Calculated properties

AuCu4 [I4/mmm], (101) surface, 10.7 Å film / r2SCAN / calculated E<sub>gap</sub>: 0.00 eV
Mg<sub>2</sub>SeTe [P4/mmm], point defect As<sub>Te</sub>, 1 in 8 / PBEsol / calculated largest E<sub>g</sub> near the Fermi energy: 0.719 eV / calculated E<sub>LUMO</sub> − E<sub>HOMO</sub>: 0.000 eV
Sc<sub>3</sub>Sb<sub>2</sub>S [P-3m1] / LDA / mean density of states in a window of roughly ±0.4 eV centred on E<sub>F</sub>: 0.386 states/eV per atom
HgCd<sub>3</sub>MgTe<sub>5</sub> [Cm] / WC / electron effective mass: 0.05 m₀